NaAc2Cu3O6 (space group C2/m); r2SCAN+rVV10, for the best-conducting or the mean polarisation; threshold energy for interband transitions to give ε″ = 1 (most conductive or averaged polarisation): 2.27 eV; first plasmon energy E_p (best-conducting or mean polarisation): 1.92 eV
trigonal mercury tantalum fluoride (Hg3TaF6) (space group #162); r2SCAN, for the best-conducting or the mean polarisation; threshold energy for interband transitions to give ε″ = 1 (most conductive or averaged polarisation): 6.86 eV; first plasmon energy E_p (best-conducting or mean polarisation): 3.91 eV
BaB6 (space group Pm-3m); r2SCAN, for the best-conducting or the mean polarisation; threshold energy for interband transitions to give ε″ = 1 (most conductive or averaged polarisation): 1.75 eV
tetragonal scandium magnesium hydride (ScMgH4) (space group #123); r2SCAN+rVV10, for the best-conducting or the mean polarisation; threshold energy for interband transitions to give ε″ = 1 (most conductive or averaged polarisation): 1.19 eV; first plasmon energy E_p (best-conducting or mean polarisation): 2.10 eV
hexagonal lithium antimonide (Li2Sb) (space group #190); r2SCAN, for the best-conducting or the mean polarisation; threshold energy for interband transitions to give ε″ = 1 (most conductive or averaged polarisation): 0.46 eV
hexagonal Y2CI (space group #194); r2SCAN+rVV10, for the best-conducting or the mean polarisation; threshold energy for interband transitions to give ε″ = 1 (most conductive or averaged polarisation): 0.53 eV; first plasmon energy E_p (best-conducting or mean polarisation): 16.57 eV
orthorhombic thallium hafnium selenide (TlHf2Se6) (space group #71); r2SCAN+rVV10, for the best-conducting or the mean polarisation; threshold energy for interband transitions to give ε″ = 1 (most conductive or averaged polarisation): 1.29 eV; first plasmon energy E_p (best-conducting or mean polarisation): 18.94 eV
tetragonal TlIBr (space group #119); r2SCAN+rVV10, for the best-conducting or the mean polarisation; threshold energy for interband transitions to give ε″ = 1 (most conductive or averaged polarisation): 4.45 eV; first plasmon energy E_p (best-conducting or mean polarisation): 3.45 eV
rhombohedral lithium silver hydride (Li4AgH3) (space group #166); r2SCAN, for the best-conducting or the mean polarisation; threshold energy for interband transitions to give ε″ = 1 (most conductive or averaged polarisation): 0.48 eV; first plasmon energy E_p (best-conducting or mean polarisation): 2.76 eV
hexagonal lithium aluminum silicide (LiAlSi) (space group #186), wavelength: 250, thickness: 10; PBEsol, for the best-conducting or the mean polarisation; threshold energy for interband transitions to give ε″ = 1 (most conductive or averaged polarisation): 1.03 eV
hexagonal Li2BC (space group #194); r2SCAN+rVV10, for the best-conducting or the mean polarisation; threshold energy for interband transitions to give ε″ = 1 (most conductive or averaged polarisation): 2.94 eV; first plasmon energy E_p (best-conducting or mean polarisation): 2.58 eV
orthorhombic NaTh2Se4S2 (space group #71); r2SCAN+rVV10, for the best-conducting or the mean polarisation; threshold energy for interband transitions to give ε″ = 1 (most conductive or averaged polarisation): 1.54 eV; first plasmon energy E_p (best-conducting or mean polarisation): 15.67 eV
rhombohedral ZnBN (space group #166); r2SCAN+rVV10, for the best-conducting or the mean polarisation; threshold energy for interband transitions to give ε″ = 1 (most conductive or averaged polarisation): 1.32 eV; first plasmon energy E_p (best-conducting or mean polarisation): 4.74 eV
Ca2TaON2 (space group P-3m1); r2SCAN+rVV10, for the best-conducting or the mean polarisation; threshold energy for interband transitions to give ε″ = 1 (most conductive or averaged polarisation): 1.50 eV; first plasmon energy E_p (best-conducting or mean polarisation): 1.65 eV
hexagonal lithium yttrium sulfide (Li2YS2) (space group #194); r2SCAN+rVV10, for the best-conducting or the mean polarisation; threshold energy for interband transitions to give ε″ = 1 (most conductive or averaged polarisation): 1.32 eV
tetragonal Ca3Cu2O4Cl2 (space group #139); r2SCAN, for the best-conducting or the mean polarisation; threshold energy for interband transitions to give ε″ = 1 (most conductive or averaged polarisation): 1.53 eV; first plasmon energy E_p (best-conducting or mean polarisation): 1.96 eV